Computed values

CaPd₂Sn (100) [Pna2₁], 7.5 Å thin film | r2SCAN | surface formation energy: 0.98 J/m²
zirconium diselenide (100) [Pca2₁], 13.3 Å thin film | PET-OMat-S (machine-learned potential) | surface formation energy: 0.64 J/m²